Calculated properties

When AlN (aluminum nitride) [F-43m] (pure shear stress on the (111) plane in the [1-10] direction) is calculated with DFT (r2SCAN), the modulus of rigidity at low strain is 93 GPa. We ran DFT (r2SCAN) on intermetallic CoAl [Pm-3m] (pure shear stress on the (123) plane in the [-1-11] direction) and found that its modulus of rigidity at low strain is 125 GPa.